Simulation summary

compound  symmetry  system  method  remark  electron effective mass [electron masses]  experimental value
zirconium titanate (ZrTiO4)  P21  -  LDA  doubtful  3.46  -
2H-tungsten diselenide  -  +1% biaxial strain in the (0001) plane  GLLB-SC  -  0.49  -
Ga2AlN3  Imm2  +1% uniaxial strain along [010]  r²SCAN  -  0.22  -
NaCl-type rubidium bromide  -  -  RPBE  -  0.42  -
BaSrTi2O6  I4mm  +2.4% biaxial strain in the (001) plane, other dimensions held  GLLB-SC  -  0.86  -
Sc5InN6  C2/m  -1.6% biaxial strain in the (001) plane  PBE  doubtful  0.37  -
zinc silicon nitride (ZnSiN2)  R3m  -  r2SCAN+rVV10  -  0.24  -
orthorhombic GeS  Pnma  +2% uniaxial strain along [001], other dimensions held  GLLB-SC  doubtful  0.30  -
β-silicon nitride  -  +1.5% shear strain between [11-20] and [1-100]  PBE+D3  -  0.49  Si3N4 (amorphous): electron mass 0.5 m_e (film, approximate value)
MgZn3S2Se2  P3m1  at 4 GPa  PBEsol  -  0.16  -
Y2PF3  Cmmm  -  PBEsol  -  0.91  -
GeSi2O6  C222  +1% uniaxial strain along [100]  r²SCAN  -  0.53  -
CuNbO3  R-3c  -3.6% uniaxial strain along [1-100]  LDA  doubtful: the gap is so narrow that the bands may be inverted  0.46  -
rock salt sodium bromide  -  -  AM05  -  0.32  -
WMoO6  P21/m  +1.5% biaxial strain in the (001) plane  LDA  -  0.62  -
PZT 50/50 (Pb2ZrTiO6)  P4/mmm  on the lattice of Ba2ZrTiO6  PBE  doubtful  0.28  -
Ge2COS  Cc  -  PBE  -  0.37  -
ZrSiO4  Cmmm  at 6 GPa  PW91  -  0.59  -
YSc2In2N5  Cm  +2% biaxial strain in the (001) plane, other dimensions held  PBEsol  -  0.48  -
scandium oxysulfide (Sc2O2S)  P63/mmc  -  PBEsol  -  0.78  -
Al2SbBi  Pm  Pm order with 44% unlike pairs  PBEsol  -  0.03  -
Bi4S3Te3  R3m  -2% uniaxial strain along [1-100]  PBE+D3(BJ)  doubtful  0.21  -
W4S7Se  Pm  +1% uniaxial strain along [010]  PBE+D3(BJ)  doubtful  0.64  -
LiLaV2O7  I-4m2  +3% uniaxial strain along [110]  r²SCAN  -  0.50  -